Simulation summary

With HISS, we obtain for the (100) surface of VMo [Pmmn] (9.2 Å film) a theoretical band gap of 0.00 eV.